{"formula": "TiZrHfMg3N6", "sg": "C2", "xc": "r2SCAN+D3(BJ)-ATM", "remark": "doubtful: it includes the strain energy of another functional's geometry", "enthalpy of formation [eV per atom]": -1.64}
{"formula": "ZnV2N", "sg": "R-3m", "xc": "r2SCAN+D3(BJ)-ATM", "enthalpy of formation [eV per atom]": -0.75}